monoclinic NiZnF5 (space group C2/c)
functional: r2SCAN+U
calculated Eg (direct): 0.63 eV

LiGd2MoO6 (space group P-1)
functional: r2SCAN
net magnetization: 0.00 μB per atom